DFT results

With PBE, we obtain for the (001) facet of RuPd₂NiGe₂ (space group #115) (film 19.5 angstroms in thickness) a nearest-neighbor distance averaged over all atoms of 2.482 angstrom, a z_max − z_min of the slab's atomic positions of 17.29 angstrom and a minimum nearest-neighbour distance of 2.446 angstrom.
With PET-MAD-S 1.6+D3(BJ) (machine-learned potential), we obtain for YInGa₄Al₂N₈ (space group #6) an average volume per atom of 12.3 Å³ per atom.
With PBEsol, we obtain for ordered Ga₀.₄Al₀.₆As₀.₆Sb₀.₄ (space group #8) an a-axis lattice constant of 7.184 angstrom, a cell length b of 4.152 angstrom and a c-axis lattice parameter of 17.09 angstrom.
Calculations on Co₃Cu₂ (space group #71) with MACE-MPA-0 (machine-learned potential) yield a Voigt–Reuss–Hill shear modulus of 80.53 GPa, a Young's modulus E in the Hill approximation of 208.3 GPa, a Poisson's ratio (Hill) of 0.293, a polycrystalline longitudinal elastic wave velocity v_l of 5.568 km s⁻¹, a transverse acoustic velocity v_T in polycrystalline form of 3.011 km s⁻¹ and a Debye temperature (elastic) of 445.0 K.
Calculations on ordered Si₁.₅Ge₁.₅N₄ (space group #6) with PBE+D3(BJ) (remark: doubtful: it includes the strain energy of another functional's geometry) yield a formation enthalpy of -0.59 eV per atom.
Calculations on a sheet of CdCl2 with HSE06@PBE yield an ionisation energy of 8.89 eV.
With MACE-MPA-0 (machine-learned potential), we obtain for the (001) facet of tetragonal rutile vanadium dioxide (film 5.6 angstroms in thickness) a surface energy of 1.13 J/m^2.
With PBE, we obtain for the (110) facet of TaTiSi₄ (space group #22) (film 6.2 angstroms in thickness) a vacuum work function of 4.37 eV.